Calculated properties

DFT (r2SCAN) gives the 189Os Mössbauer spectrum of marcasite-type OsP2 an isomer shift δ at the Os site referred to the iridium-189 source of 0.19 mm/s, an Os Mössbauer quadrupole coupling constant e²qQ of 30.27 mm/s, an electric field gradient (EFG) Vzz at osmium nuclei of 42.5 ×10²¹ V/m² and a ηQ(Os) of 0.65.
DFT (r2SCAN) gives the 189Os Mössbauer spectrum of yttrium osmium boride Y2OsB6 (Pbam, no. 55) an isomer shift δ at the Os site referred to the iridium-189 source of 0.06 mm/s, an Os Mössbauer quadrupole coupling constant e²qQ of 3.96 mm/s, an electric field gradient (EFG) Vzz at osmium nuclei of 5.56 ×10²¹ V/m² and a ηQ(Os) of 0.88.
DFT (r2SCAN) gives the 189Os Mössbauer spectrum of LaOsGe3 (I4mm) an isomer shift δ at the Os site referred to the iridium-189 source of -0.02 mm/s, an Os Mössbauer quadrupole coupling constant e²qQ of -2.73 mm/s, an electric field gradient (EFG) Vzz at osmium nuclei of -3.83 ×10²¹ V/m² and a ηQ(Os) of 0.00.
DFT (r2SCAN) predicts that the 189Os Mössbauer spectrum of zirconium osmium silicide ZrOsSi (Pnma, no. 62) has an isomer shift δ at the Os site referred to the iridium-189 source of -0.22 mm/s, an Os Mössbauer quadrupole coupling constant e²qQ of -8.27 mm/s, an electric field gradient (EFG) Vzz at osmium nuclei of -11.6 ×10²¹ V/m² and a ηQ(Os) of 0.83.
DFT (r2SCAN) gives the 189Os Mössbauer spectrum of lanthanum osmium boride LaOs4B4 (P42/n, no. 86) an isomer shift δ at the Os site referred to the iridium-189 source of -0.16 mm/s, an Os Mössbauer quadrupole coupling constant e²qQ of 11.59 mm/s, an electric field gradient (EFG) Vzz at osmium nuclei of 16.3 ×10²¹ V/m² and a ηQ(Os) of 0.86.
DFT (r2SCAN) gives the 189Os Mössbauer spectrum of holmium osmium germanide Ho5Os4Ge10 (P4/mbm, no. 127) an isomer shift δ at the Os site referred to the iridium-189 source of 0.18 mm/s, an Os Mössbauer quadrupole coupling constant e²qQ of -6.74 mm/s, an electric field gradient (EFG) Vzz at osmium nuclei of -9.47 ×10²¹ V/m² and a ηQ(Os) of 0.76.
DFT (r2SCAN) gives the 189Os Mössbauer spectrum of Os-Mn-Al compound Os2MnAl (Fm-3m, no. 225) an isomer shift δ at the Os site referred to the iridium-189 source of -0.06 mm/s, an Os Mössbauer quadrupole coupling constant e²qQ of 0.06 mm/s, an electric field gradient (EFG) Vzz at osmium nuclei of 0.086 ×10²¹ V/m² and a ηQ(Os) of 0.00.